{"formula": "transition state of the gas-phase protolysis RhCp(CO)2 + CH3C(O)OH → Rh(CH3C(O)O)(CO)2 + CpH", "case": "singlet-state reaction", "xc": "ωB97X-D3(BJ)", "Rh···C separation in the bond undergoing cleavage [Å]": 2.35, "Rh-C Mayer bond order (breaking bond)": 0.78, "H···O separation in the bond undergoing cleavage [Å]": 1.25, "H-O Mayer bond order (breaking bond)": 0.43, "Rh-O distance (forming bond) [Å]": 2.10, "Mayer bond index for the forming Rh-O bond": 0.37}
{"formula": "Nb₂N", "sg": "P3̄1m", "case": "vacancy-mediated migration of Ti, substitutional on the Nb site, paired with V_Nb", "xc": "optB86b-vdW on r²SCAN geometries", "remark": "the same calculation in r2SCAN missed its lab check", "diffusion activation energy at constant vacancy concentration [eV]": 3.07}
{"formula": "gaseous BMe2(Me-amd)", "case": "name: (N,N'-dimethylacetamidinato)dimethylborane", "xc": "ωB97X-D3(BJ)", "B–C distance (center to ligand) [Å]": 1.604, "B–N distance (center to ligand) [Å]": 1.619, "C–B–C interatomic angle [°]": 118, "min ∠C-B-N [°]": 113, "maximum bond angle θ(C-B-N) [°]": 114, "N–B–N interatomic angle [°]": 79}
{"formula": "clean Si(111)-(2×2) adatom surface", "case": "band of the antisymmetric As-H stretch of AsH2 bonded to Si (one mode per cell) at the reacting site after the step AsH3(g) → AsH2* + H* (at an adatom and the nearest rest atom (bare Si and bare Si)), A_cell = 1.5 nm²", "xc": "r²SCAN+rVV10", "remark": "the product may have lower forms", "avg. bond length (stretching bonds) [Å]": 1.521, "Cartesian interatomic force constant along the bond [eV/Å²]": 16.8}
{"formula": "reaction [Ag(C₃H₄N₂)(OH)] + C₃H₃N₂⁻ ⇌ [Ag(C₃H₃N₂)₂]⁻ + H₂O in aqueous solution", "case": "ligand, in any protonation state: pyrazole", "xc": "PBE0-D3(BJ)/SMD//B3LYP-D4 with no outer waters", "remark": "the same calculation in ωB97M-V/SMD missed its lab check; the method's mean absolute error on like measurements is 10.0 log units", "log10 of the association constant at 25 °C": 10.4}
{"formula": "hydroxylated m-ZrO₂(1̄11) surface with 4.5 nm⁻² of bridging OH", "case": "reaction O-H* + MgCp2 → O-Mg(C5H5)* + CpH (first ligand exchange), lateral cell size 1.33 nm²", "xc": "r²SCAN+rVV10", "remark": "this method missed its lab check on barriers; a higher saddle may lie on the way", "barrier height measured from the separated reactants [eV]": -1.04, "backward activation energy from the adsorbed product complex [eV]": 0.36}
{"formula": "conversion of HF and Ti(OH)(OSiH₃)₃ to SiH₃(OH) and TiF(OH)(OSiH₃)₂ in an aqueous medium", "case": "1 M in pure H2O, no dissociation, no explicit solvent waters", "xc": "r²SCAN-D4/SMD//B3LYP-D4", "remark": "checked against only a few measurements; the continuum hydrates HF too weakly", "free-energy change ΔG from reactants to products at 25 °C [kJ/mol]": -32.3}
{"formula": "InP", "sg": "P6₃mc", "case": "wurtzite-type, stretched along [0001] with transverse and shear stresses relaxed to zero", "xc": "DFT-PBEsol", "true stress at 15% elongation [GPa]": 12.4, "true stress at 16.7% elongation [GPa]": 12.6, "true stress at 17.5% elongation [GPa]": 12.5, "true stress at 18.8% elongation [GPa]": 12.3, "true stress at 20% elongation [GPa]": 11.8}
{"formula": "W", "sg": "Im3̄m", "case": "free-standing (110) nanofilm (thickness 1.12 nm), thickness: 5 atomic layers, adsorbate: F (ordered, top side only), coverage: 7 atoms/nm²", "xc": "DFT-r2SCAN", "remark": "not checked against measurements", "fluorine adsorption energy ΔE_ads per adatom (referenced to ½ F₂, negative if favorable, without zero-point correction) [eV]": -4.10}
{"formula": "2H-AlN", "case": "Li atom occupying an Al lattice site neighboring a Ca atom occupying an Al lattice site, charge -2, spin 1/2, about Cs symmetry, nucleus: Al with 4 N at 1.88 to 1.91 Å, 3.21 Å from the atom with the most spin", "xc": "DD-PBE0 on HSE06 geometries", "²⁷Al CQ [MHz]": 2.50, "atomic spin population (Voronoi partitioning) [electrons]": -0.001}
{"formula": "amorphous Ga-Zn oxide (Ga:Zn = 1:1)", "case": "O atom (bonded to 2 Ga and 1 Zn; 2.96 Å from the defect) at an O vacancy (charge 0; the missing O was bonded to 2 Ga and 1 Zn; nearest metals Ga at 1.6 Å, Zn at 1.7 Å, Ga at 2.8 Å, Zn at 3.0 Å and Ga at 3.2 Å)", "xc": "HSE06 on r²SCAN geometries", "remark": "such values missed their lab check; a learned potential made the glass", "nuclear quadrupole coupling constant C_Q of ¹⁷O [MHz]": 5.12}
{"formula": "gas-phase reaction SiClF₂CH₃ + HF → SiClF₃ + CH₄", "xc": "CCSD(T)//ωB97X-D3(BJ)", "enthalpy of reaction at 298 K [kJ/mol]": -131.2}
{"formula": "zircon-type ZrSiO₄", "case": "Si-site vacancy neighboring an O-site vacancy, charge -3, spin 1/2, about Cs symmetry, nucleus: O with 1 Si at 1.60 Å and 2 Zr at 2.12 to 2.26 Å, 5.82 Å from the atom with the most spin", "xc": "r²SCAN on HSE06 geometries", "¹⁷O CQ [MHz]": -2.50, "atomic spin population (Voronoi partitioning) [electrons]": 0.007}
{"formula": "reaction H₂O* → OH* + H* on Ir(211) precovered with 1.6 hfac per nm²", "case": "1.82 nm² cell, hfac: hexafluoroacetylacetonate", "xc": "harmonic transition-state theory on rev-vdW-DF2", "remark": "this method missed its lab check on clean surfaces' barriers; any barrier to entering the layer is left out", "log₁₀ of the reaction probability per gas-surface collision at 300 °C, without blocking by the layer": -1.0}
{"formula": "Ta5N6", "sg": "P63/mcm", "case": "F migration by the interstitial mechanism, in the fastest direction, along [001]", "xc": "RPBE + harmonic transition-state theory on rescaled r²SCAN geometries and vibrations", "remark": "not checked against measurements; the real crystal is probably full of vacancies, unlike this ideal one; one saddle of the network is mostly a move of host atoms, with an assumed prefactor; most of the impurity would be trapped at vacancies, so a measured diffusivity would be lower", "log10 of the diffusion coefficient in m²/s at 100 °C": -37.4, "log10 of the diffusion coefficient in m²/s at 400 °C": -23.8, "log10 of the diffusion coefficient in m²/s at 800 °C": -17.5, "activation energy for diffusion from the Arrhenius slope at 400 °C [eV]": 2.26, "log10 of the diffusion pre-exponential factor D0 (m²/s) at 400 °C": -6.9}
{"formula": "Ga₂O₃(010) (β phase, clean surface)", "case": "band of the antisymmetric deformation of CH3 bonded to N (4 modes per cell) at the reacting site after the step SiMe3(NMe2) → SiMe3* + NMe2*, A_cell = 1.4 nm²", "xc": "DFT-PBEsol", "remark": "not checked against measurements; the product may have lower forms", "absolute IR intensity A per cell (E-field perpendicular to the surface) [km/mol]": 8.3}
{"formula": "amorphous oxide of In and Zn in the atomic ratio 1:2", "case": "Zn atom (bonded to 4 O at 1.95 to 1.96 Å), pristine structure from quench run 3", "xc": "HSE06 on r²SCAN geometries", "remark": "such values missed their lab check; a learned potential made the glass", "⁶⁷Zn NQCC (C_Q) [MHz]": 25.1}
{"formula": "Si₂H₆(ads) → SiH₃SiH₂(ads) + H(ads) on TaSi₂(101̄2) (Si termination, Br precoverage 7.9 nm⁻²)", "case": "lateral cell area: 1.53 nm²", "xc": "harmonic transition-state theory on optB88-vdW//rev-vdW-DF2", "remark": "the same calculation in rev-vdW-DF2 missed its lab check on clean surfaces' barriers; the surface itself rearranges; it may split as it lands; the layer has a lower arrangement that the search missed; the saddle has no imaginary mode on a rigid slab; the layer rearranges into a higher form than its reference, and a lower one may exist; may include a further rebuilding of the surface; DFT didn't follow the whole path", "log10 k_fwd (s⁻¹) at 200 °C": -1.8, "log10 k_fwd (s⁻¹) at 300 °C": 0.3, "log10 k_fwd (s⁻¹) at 400 °C": 1.8}
{"formula": "amorphous InGaZnO₄ containing an F_i defect", "case": "site where it relaxes to a fluoride ion in the -1 charge state, F coordinated to Ga (1.94 Å) and Zn (2.00 Å), Fermi level at the CBM, relative to ½F₂", "xc": "DD-PBE0", "remark": "a learned potential made the glass; not checked against measurements; one site in one model; includes a lasting rearrangement of the glass", "E_f (q = -1) [eV]": -3.63}
{"formula": "a shorted capacitor of wurtzite AlN (0001) between W(110) electrodes", "case": "8 cation planes thick, bcc W strained to fit the film, abrupt single-domain model, polarized from bottom to top, with one N vacancy in the layer of cation plane 4 from the bottom, one per 42 Å², neutral cell", "xc": "LDA on r²SCAN+rVV10 geometries", "remark": "not checked against measurements", "uncorrected E_vac relative to N₂ at 0 K [eV]": 5.90}
{"formula": "Si₃N₄", "sg": "P31c", "case": "α-Si₃N₄ structure type, [0001] uniaxial tensile loading, transverse and shear stresses relaxed", "xc": "DFT-r2SCAN", "remark": "not checked against measurements", "nominal tensile strain at the stress maximum [%]": 25}
{"formula": "V_O near the interface of orthorhombic Hf₀.₅Zr₀.₅O₂ with its (100) face on amorphous Al₂O₃", "case": "4.6 Å from interface 2 on the o-Hf₀.₅Zr₀.₅O₂ side, site with 1 Hf and 2 Zr neighbours", "xc": "DFT-HSE06", "remark": "one site in one model; this method missed its lab check", "Fermi-contact term A_iso for Zr-91, atom of highest spin density, q = +1 [MHz]": -137.8}
{"formula": "ferroelectric NbLiO₃", "sg": "R3c", "case": "Rh atom occupying a Li lattice site", "xc": "DFT-HSE06", "remark": "this charge state isn't settled", "nearest-neighbour Rh–O distance, charge state -2 [Å]": 2.01, "rhodium displacement from the lattice site in the -2 charge state [Å]": 0.97}
{"formula": "free-standing (001) slab of polar orthorhombic (Pca21) Hf₀.₅Zr₀.₅O₂ with 6 cation layers", "case": "polar axis c, Hf and Zr in alternate planes, with 1 × (O replaced by N on the positive face and H⁺ added on the negative face) per 26 Å² cell", "xc": "r²SCAN on r²SCAN+rVV10 geometries", "remark": "not checked against measurements; rough, as the bare film leaves this phase", "E(modified film + released H₂O) − E(bare film + consumed NH₃), per pair of charges added to the faces [eV]": 3.122}